Calculated properties

Q: What does r2SCAN meta-GGA give for MnGa2S4 (manganese thiogallate) (space group I-4, no. 82) (for T = 300 K)?
A: The a-axis lattice thermal conductivity of a single 100 nm grain is 4.5 W/(m·K), the lattice thermal conductivity along the b axis within a single 100 nm grain is 4.5 W/(m·K) and the c-axis κ_ph within one 100 nm crystallite is 6.8 W/(m·K).

Q: What does r2SCAN meta-GGA give for AuRhS2 (space group R-3m, no. 166) (for T = 600 K)?
A: The a-axis lattice thermal conductivity of a single 100 nm grain is 8.1 W/(m·K), the lattice thermal conductivity along the b axis within a single 100 nm grain is 8.1 W/(m·K) and the c-axis κ_ph within one 100 nm crystallite is 6.4 W/(m·K).

Q: What does r2SCAN meta-GGA give for Ba2Hf7O16 (space group R-3) (at 600 K)?
A: The a-axis lattice thermal conductivity of a single 100 nm grain is 2.1 W/(m·K), the lattice thermal conductivity along the b axis within a single 100 nm grain is 2.1 W/(m·K) and the c-axis κ_ph within one 100 nm crystallite is 2.5 W/(m·K).

Q: What does r²SCAN+U give for CoCrCuO4 (space group P4122, no. 91) (for T = 600 K)?
A: The a-axis lattice thermal conductivity of a single 100 nm grain is 2.8 W/(m·K), the lattice thermal conductivity along the b axis within a single 100 nm grain is 2.8 W/(m·K) and the c-axis κ_ph within one 100 nm crystallite is 2.5 W/(m·K).

Task: estimate the r2SCAN meta-GGA result for Al2BaO8Ti2 (space group P-3, no. 147) (for T = 600 K).
Answer: a-axis lattice thermal conductivity of a single 100 nm grain 2.2 W/(m·K), lattice thermal conductivity along the b axis within a single 100 nm grain 2.2 W/(m·K) and c-axis κ_ph within one 100 nm crystallite 1.3 W/(m·K)

Task: estimate the r2SCAN meta-GGA result for KBS2O8 (space group P4/ncc) (at 300 K).
Answer: a-axis lattice thermal conductivity of a single 100 nm grain 0.83 W/(m·K), lattice thermal conductivity along the b axis within a single 100 nm grain 0.83 W/(m·K) and c-axis κ_ph within one 100 nm crystallite 3.3 W/(m·K)

Q: What does r2SCAN meta-GGA give for KEuPdO3 (space group C2/m) (at 300 K)?
A: The a-axis lattice thermal conductivity of a single 100 nm grain is 2.9 W/(m·K), the lattice thermal conductivity along the b axis within a single 100 nm grain is 3.3 W/(m·K) and the c-axis κ_ph within one 100 nm crystallite is 1.0 W/(m·K).

Q: What does r2SCAN meta-GGA give for SmAlO3 (space group Pnma) (at 300 K)?
A: The a-axis lattice thermal conductivity of a single 100 nm grain is 5.7 W/(m·K), the lattice thermal conductivity along the b axis within a single 100 nm grain is 5.1 W/(m·K) and the c-axis κ_ph within one 100 nm crystallite is 5.7 W/(m·K).

Q: What does r2SCAN meta-GGA give for Ba2F2Mn2OSe2 (space group I4/mmm, no. 139) (for T = 300 K)?
A: The a-axis lattice thermal conductivity of a single 100 nm grain is 2.3 W/(m·K), the lattice thermal conductivity along the b axis within a single 100 nm grain is 2.3 W/(m·K) and the c-axis κ_ph within one 100 nm crystallite is 1.1 W/(m·K).

Q: What does r²SCAN+U give for MoO6ScW (space group P-31c, no. 163) (for T = 300 K)?
A: The a-axis lattice thermal conductivity of a single 100 nm grain is 5.8 W/(m·K), the lattice thermal conductivity along the b axis within a single 100 nm grain is 5.8 W/(m·K) and the c-axis κ_ph within one 100 nm crystallite is 5.5 W/(m·K).

Task: estimate the r2SCAN meta-GGA result for Sr7Hf(BO3)6 (space group R-3) (at 300 K).
Answer: a-axis lattice thermal conductivity of a single 100 nm grain 0.92 W/(m·K), lattice thermal conductivity along the b axis within a single 100 nm grain 0.92 W/(m·K) and c-axis κ_ph within one 100 nm crystallite 1.1 W/(m·K)

Q: What does r²SCAN+rVV10 give for ordered Ga0.2Al0.8Sb (space group Imm2, no. 44) (for T = 300 K)?
A: The a-axis lattice thermal conductivity of a single 100 nm grain is 12 W/(m·K), the lattice thermal conductivity along the b axis within a single 100 nm grain is 7.0 W/(m·K) and the c-axis κ_ph within one 100 nm crystallite is 9.2 W/(m·K).

Task: estimate the r²SCAN+rVV10 result for ISSm (space group R-3m, no. 166) (for T = 300 K).
Answer: a-axis lattice thermal conductivity of a single 100 nm grain 2.3 W/(m·K), lattice thermal conductivity along the b axis within a single 100 nm grain 2.3 W/(m·K) and c-axis κ_ph within one 100 nm crystallite 0.40 W/(m·K)

Q: What does r²SCAN+U give for Ba4HfMn3O12 (space group R-3m, no. 166) (for T = 600 K)?
A: The a-axis lattice thermal conductivity of a single 100 nm grain is 2.3 W/(m·K), the lattice thermal conductivity along the b axis within a single 100 nm grain is 2.3 W/(m·K) and the c-axis κ_ph within one 100 nm crystallite is 2.5 W/(m·K).

Task: estimate the r²SCAN+U result for SrMn2(P2O7)2 (space group P-1) (at 600 K).
Answer: a-axis lattice thermal conductivity of a single 100 nm grain 1.8 W/(m·K), lattice thermal conductivity along the b axis within a single 100 nm grain 1.7 W/(m·K) and c-axis κ_ph within one 100 nm crystallite 1.3 W/(m·K)

Task: estimate the r²SCAN+rVV10 result for Cd2Sn2AsP3 (space group C2) (at 300 K).
Answer: a-axis lattice thermal conductivity of a single 100 nm grain 4.1 W/(m·K), lattice thermal conductivity along the b axis within a single 100 nm grain 4.0 W/(m·K) and c-axis κ_ph within one 100 nm crystallite 4.3 W/(m·K)

Q: What does r²SCAN+U give for MnSnO3 (space group R3c) (at 600 K)?
A: The a-axis lattice thermal conductivity of a single 100 nm grain is 3.6 W/(m·K), the lattice thermal conductivity along the b axis within a single 100 nm grain is 3.6 W/(m·K) and the c-axis κ_ph within one 100 nm crystallite is 3.6 W/(m·K).

Q: What does r²SCAN+rVV10 give for AsGa3Se2Te (space group Cm, no. 8) (for T = 600 K)?
A: The a-axis lattice thermal conductivity of a single 100 nm grain is 1.9 W/(m·K), the lattice thermal conductivity along the b axis within a single 100 nm grain is 3.0 W/(m·K) and the c-axis κ_ph within one 100 nm crystallite is 1.9 W/(m·K).

Task: estimate the r²SCAN+U+rVV10 result for V3O7 (trivanadium heptoxide) (space group Pmmn, no. 59) (for T = 600 K).
Answer: a-axis lattice thermal conductivity of a single 100 nm grain 4.8 W/(m·K), lattice thermal conductivity along the b axis within a single 100 nm grain 3.1 W/(m·K) and c-axis κ_ph within one 100 nm crystallite 1.9 W/(m·K)

Q: What does r²SCAN+rVV10 give for Bi4I2Ru (space group I4/m, no. 87) (for T = 300 K)?
A: The a-axis lattice thermal conductivity of a single 100 nm grain is 0.39 W/(m·K), the lattice thermal conductivity along the b axis within a single 100 nm grain is 0.39 W/(m·K) and the c-axis κ_ph within one 100 nm crystallite is 1.3 W/(m·K).

Task: estimate the r²SCAN+rVV10 result for ordered MgTe0.8S0.2 (space group P3m1, no. 156) (for T = 300 K).
Answer: a-axis lattice thermal conductivity of a single 100 nm grain 4.3 W/(m·K), lattice thermal conductivity along the b axis within a single 100 nm grain 4.3 W/(m·K) and c-axis κ_ph within one 100 nm crystallite 1.4 W/(m·K)

Q: What does r2SCAN meta-GGA give for Sr2LaRuO6 (space group P21/c) (at 300 K)?
A: The a-axis lattice thermal conductivity of a single 100 nm grain is 1.7 W/(m·K), the lattice thermal conductivity along the b axis within a single 100 nm grain is 1.6 W/(m·K) and the c-axis κ_ph within one 100 nm crystallite is 1.6 W/(m·K).

Q: What does r2SCAN meta-GGA give for SrLu2O4 (strontium lutetium oxide) (space group Pnma, no. 62) (for T = 600 K)?
A: The a-axis lattice thermal conductivity of a single 100 nm grain is 1.8 W/(m·K), the lattice thermal conductivity along the b axis within a single 100 nm grain is 4.0 W/(m·K) and the c-axis κ_ph within one 100 nm crystallite is 1.7 W/(m·K).

Q: What does r²SCAN+U give for FeGe2LiO6 (space group C2/c, no. 15) (for T = 600 K)?
A: The a-axis lattice thermal conductivity of a single 100 nm grain is 2.0 W/(m·K), the lattice thermal conductivity along the b axis within a single 100 nm grain is 2.1 W/(m·K) and the c-axis κ_ph within one 100 nm crystallite is 3.3 W/(m·K).

Task: estimate the r2SCAN meta-GGA result for AsO5Sb (space group C2/c, no. 15) (for T = 600 K).
Answer: a-axis lattice thermal conductivity of a single 100 nm grain 2.9 W/(m·K), lattice thermal conductivity along the b axis within a single 100 nm grain 2.6 W/(m·K) and c-axis κ_ph within one 100 nm crystallite 4.0 W/(m·K)

Q: What does r2SCAN meta-GGA give for AlCOY (space group P63mc, no. 186) (for T = 600 K)?
A: The a-axis lattice thermal conductivity of a single 100 nm grain is 6.3 W/(m·K), the lattice thermal conductivity along the b axis within a single 100 nm grain is 6.3 W/(m·K) and the c-axis κ_ph within one 100 nm crystallite is 5.0 W/(m·K).

Task: estimate the r2SCAN meta-GGA result for BiCaO6Ru (space group P-31c, no. 163) (for T = 600 K).
Answer: a-axis lattice thermal conductivity of a single 100 nm grain 2.5 W/(m·K), lattice thermal conductivity along the b axis within a single 100 nm grain 2.5 W/(m·K) and c-axis κ_ph within one 100 nm crystallite 1.3 W/(m·K)

Task: estimate the r2SCAN meta-GGA result for K2Ti(IO3)6 (space group R-3) (at 600 K).
Answer: a-axis lattice thermal conductivity of a single 100 nm grain 1.0 W/(m·K), lattice thermal conductivity along the b axis within a single 100 nm grain 1.0 W/(m·K) and c-axis κ_ph within one 100 nm crystallite 0.93 W/(m·K)

Q: What does r2SCAN meta-GGA give for Ag2O12SrV4 (space group P4/nbm, no. 125) (for T = 300 K)?
A: The a-axis lattice thermal conductivity of a single 100 nm grain is 1.3 W/(m·K), the lattice thermal conductivity along the b axis within a single 100 nm grain is 1.3 W/(m·K) and the c-axis κ_ph within one 100 nm crystallite is 1.3 W/(m·K).

Task: estimate the r²SCAN+U result for MnNi2O8Pt (space group P2/m, no. 10) (for T = 300 K) (remark: metallic, and in good metals electrons carry most of the heat; the lattice part leaves out scattering by electrons, so may be too high).
Answer: a-axis lattice thermal conductivity of a single 100 nm grain 8.6 W/(m·K), lattice thermal conductivity along the b axis within a single 100 nm grain 14 W/(m·K) and c-axis κ_ph within one 100 nm crystallite 9.7 W/(m·K)

Task: estimate the r2SCAN meta-GGA result for ordered Mg0.5Cd0.5S (space group Pna21, no. 33) (for T = 300 K).
Answer: a-axis lattice thermal conductivity of a single 100 nm grain 2.6 W/(m·K), lattice thermal conductivity along the b axis within a single 100 nm grain 2.8 W/(m·K) and c-axis κ_ph within one 100 nm crystallite 2.9 W/(m·K)

Task: estimate the r2SCAN meta-GGA result for NdTm3S6 (space group P21/m) (at 300 K).
Answer: a-axis lattice thermal conductivity of a single 100 nm grain 1.6 W/(m·K), lattice thermal conductivity along the b axis within a single 100 nm grain 3.3 W/(m·K) and c-axis κ_ph within one 100 nm crystallite 2.1 W/(m·K)